Crystal; Symmetry; System; Theory; Remark; Directionally averaged hole effective mass (harmonic mean) [m0]; expt.
GeC (germanium carbide); R-3m; +3% [1-100] uniaxial strain; LDA; -; 0.309; -
antifluorite disodium sulfide; -; -; PBE+D3; -; 0.988; -
zinc-blende ZnO; -; P = 15 GPa; GLLB-SC; -; 0.646; ZnO (wurtzite, P63mc) at ambient pressure: hole mass 0.59 m_e
NaCl-type strontium monoxide; -; -; GLLB-SC; doubtful; 1.230; -
CuAu-ordered In0.5Ga0.5P; -; -; PBE; -; 0.171; -
zinc-blende beryllium telluride; -; +2% [111] uniaxial strain; mBJ; -; 0.329; -
O3-sodium cobalt oxide; R-3m; (0001)-plane biaxial strain: -0.5%; r2SCAN; doubtful; 3.326; -
Sc2InN3; I4/mmm; -; PBEsol; doubtful; 0.368; -